Simulation summary

Q: What does r2SCAN on r2SCAN+rVV10 geometries give for intact adsorbed benzotriazole on clean Ir(111) surface (coverage = 0.98/nm2)?
A: The post-adsorption work function φ is 4.41 eV.

Task: estimate the r2SCAN on r2SCAN+rVV10 geometries result for intact adsorbed SiMe3(OMe) on pristine RuAl(110) (coverage = 1.00/nm2) (remark: at best metastable, as a reacted form is lower).
Answer: post-adsorption work function φ 3.56 eV

Q: What does r2SCAN on r2SCAN+rVV10 geometries give for reacted SiH2(NMe2)2 (split into C4H13N2Si (on Ru) and H (on Ru)) on bare Ru(0001) (coverage 0.99 per nm²) (remark: other products may be lower)?
A: The post-adsorption work function φ is 3.90 eV.

Task: estimate the r2SCAN on r2SCAN+rVV10 geometries result for intact adsorbed O3 on bare NiAl(110) (coverage 1.08 per nm²) (remark: at best metastable, as a reacted form is lower).
Answer: post-adsorption work function φ 5.09 eV